Computed values

We ran PET-OMat-S+D3(BJ) (machine-learned potential) on Cd substituting for In in delafossite AgInO2 (space group R-3m) (1 in 7) and found that its substitution energy is 2.21 eV.
We ran OFR2 on C(N) (next to 6 Ti) in HfTi2N3 (space group P4/nmm) (1 in every 24 substituted) (remark: doubtful: it includes the strain energy of another functional's geometry) and found that its substitution energy is 1.55 eV.
When Bi(Se) (next to 1 Ta and 2 W) in Ta2NbWSe8 (space group Pmm2) (1 in every 16 substituted) is calculated with DFT-HSE06 (remark: doubtful: it includes the strain energy of another functional's geometry), the substitution energy is 2.21 eV.
When Pt substituting for Au (site 1 of 3) in AuSnSb (space group R3) (1 in 12) is calculated with PET-OMat-S (machine-learned potential), the substitution energy is -0.81 eV.